With r2SCAN+rVV10, we obtain for CsTlBi2S4 (Pm, no. 6) a lowest zone-center optical phonon frequency of 38 cm-1, a wavenumber of the highest vibrational mode at the Brillouin zone center with TO–LO splitting of 264 cm-1 and a mean polar phonon frequency of 73 cm-1.
Calculations on RbIn2Ga2P2 (Immm) with DFT-PBEsol yield a lowest zone-center optical phonon frequency of 27 cm-1, a maximum zone-center phonon frequency without the nonanalytic correction of 355 cm-1 and a frequency ω for in-phase motion of rubidium and its periodic copies of 38 cm-1.
With r2SCAN+rVV10, we obtain for Na2Be3Al2F14 (P2_1, no. 4) a lowest zone-center optical phonon frequency of 41 cm-1 and a wavenumber of the highest vibrational mode at the Brillouin zone center with TO–LO splitting of 950 cm-1.
With r2SCAN+rVV10, we obtain for SbSeBr (Pnma) a lowest zone-center optical phonon frequency of 22 cm-1 and a wavenumber of the highest vibrational mode at the Brillouin zone center with TO–LO splitting of 225 cm-1.
Calculations on NaGeAsTe3 (P3m1) with r2SCAN+rVV10 yield a lowest zone-center optical phonon frequency of 49 cm-1 and a wavenumber of the highest vibrational mode at the Brillouin zone center with TO–LO splitting of 195 cm-1.
With r2SCAN+rVV10, we obtain for Sn2SeI2 (P-3m1, no. 164) a lowest zone-center optical phonon frequency of 41 cm-1, a wavenumber of the highest vibrational mode at the Brillouin zone center with TO–LO splitting of 158 cm-1 and a mean polar phonon frequency of 42 cm-1.
Calculations on K4ZnP2 (R-3m) with r2SCAN+rVV10 yield a lowest zone-center optical phonon frequency of 52 cm-1 and a wavenumber of the highest vibrational mode at the Brillouin zone center with TO–LO splitting of 449 cm-1.
Calculations on Cs2AsCl5 (I4mm) with r2SCAN+rVV10 yield a lowest zone-center optical phonon frequency of 37 cm-1 and a wavenumber of the highest vibrational mode at the Brillouin zone center with TO–LO splitting of 379 cm-1.
Calculations on Mg2P2Se6 (R-3, no. 148) with r2SCAN+rVV10 yield a lowest zone-center optical phonon frequency of 57 cm-1, a wavenumber of the highest vibrational mode at the Brillouin zone center with TO–LO splitting of 495 cm-1 and a smallest eigenvalue of the total (electronic + ionic) static dielectric tensor of 5.05.
With r2SCAN+rVV10, we obtain for KB2F7 (P1, no. 1) a lowest zone-center optical phonon frequency of 37 cm-1 and a wavenumber of the highest vibrational mode at the Brillouin zone center with TO–LO splitting of 1340 cm-1.
Calculations on GeI3F (R3m, no. 160) with r2SCAN+rVV10 yield a lowest zone-center optical phonon frequency of 24 cm-1, a wavenumber of the highest vibrational mode at the Brillouin zone center with TO–LO splitting of 658 cm-1 and a mean polar phonon frequency of 98 cm-1.
Calculations on antimony sulfochloride (Pnma, no. 62) with r2SCAN+rVV10 yield a lowest zone-center optical phonon frequency of 15 cm-1, a wavenumber of the highest vibrational mode at the Brillouin zone center with TO–LO splitting of 338 cm-1 and a mean polar phonon frequency of 21 cm-1.
Calculations on BeP2O6 (P43212) with r2SCAN+rVV10 yield a lowest zone-center optical phonon frequency of -40 cm-1 and a wavenumber of the highest vibrational mode at the Brillouin zone center with TO–LO splitting of 1404 cm-1.
With r2SCAN+rVV10, we obtain for K2Sn(BO3)2 (R-3m) a lowest zone-center optical phonon frequency of 87 cm-1 and a wavenumber of the highest vibrational mode at the Brillouin zone center with TO–LO splitting of 1398 cm-1.
Calculations on spinel Y2CdSe4 with r2SCAN+rVV10 yield a lowest zone-center optical phonon frequency of 47 cm-1 and a highest phonon frequency of 246 cm-1.
With r2SCAN+rVV10, we obtain for Rb2HgTe2 (Cmc21) a lowest zone-center optical phonon frequency of 31 cm-1 and a wavenumber of the highest vibrational mode at the Brillouin zone center with TO–LO splitting of 126 cm-1.